| crystal | theory | d_min (film–substrate) [angstrom] | interfacial dipole [eV] |
|---|---|---|---|
| Fm-3m ZrB12(111) on P63/mmc MoSe2(0001) | r2SCAN+rVV10 | 3.05 | 0.67 |
| Pm-3m LaMg(110) on F-43m BP(110) | r2SCAN+rVV10 | 2.35 | -2.05 |
| tetragonal Mn3Ga(112) on hexagonal SrAgP(10-12) | r2SCAN+rVV10 | 2.50 | 1.45 |
| I4/m Hf5Te4(100) on Pm-3m LaAlO3(110) | r2SCAN+rVV10 | 2.10 | 0.85 |